Simulation summary

With PET-OMat-S (machine-learned potential), we obtain for tetragonal La5Cu4Al (space group P4/mmm) a bulk modulus of 51 GPa.

Calculations on W2CoPtNi2 (space group P4mm) with PET-OMat-S (machine-learned potential) yield a bulk modulus of 234 GPa.

Calculations on tetragonal RbMg4As3 (space group P4/mmm) with GGA-PBEsol yield a bulk modulus of 28 GPa.

With EAM (force field), we obtain for Mo8Ni (space group I4/mmm) a bulk modulus of 229 GPa.

With GGA-PBEsol, we obtain for hexagonal NpI3 (space group P6_3/m) (remark: not the ground state) a bulk modulus of 27 GPa.

Calculations on monoclinic SrVO3 (space group P2_1/m) with MACE-MPA-0 (machine-learned potential) (remark: doubtful: it relaxed to a cell whose proportions differ from the given one's by over 8%) yield a bulk modulus of 67 GPa.

With GGA-PBEsol, we obtain for double perovskite Sr2TiMoO6 (space group Fm-3m) a bulk modulus of 192 GPa.

With GGA-PBEsol, we obtain for trigonal RbCaSbI6 (space group P312) a bulk modulus of 8 GPa.